Compound & System & Functional & Remark & Zr 3d5/2 XPS binding energy referred to the vacuum level of the surface before adsorption and calibrated to a single measured peak [eV] \\
\hline
clean m-ZrO$_2$($\bar{1}$11) & surface Zr atom (bonded to 6 O, and to O of the adsorbate; 1.2 Å below the adsorbate-free surface's top heavy atom) beside reacted H2O (split into OH (on Zr) and H (on O)), coverage 0.75 per nm² & r²SCAN ΔSCF on r²SCAN+rVV10 geometries & its lab check passed, but had no case like this; its calibration, in a metal, may not carry over; other products may be lower; less sure for a transition metal in a compound & 186.57 \\